Formula; Space group; Case; Functional; Surface formation energy [J/m2]
tetragonal Al5Ti2Zr (116); I4/mmm; -; r²SCAN; 1.85
orthorhombic RbSn3Zn (021); Cmcm; -; r²SCAN; 0.41
monoclinic AuLiSe2 (20-1); C2/m; -; r²SCAN+rVV10; 0.41
orthorhombic lanthanum monogermanide (LaGe); Cmcm; (021) surface plane; r²SCAN; 0.77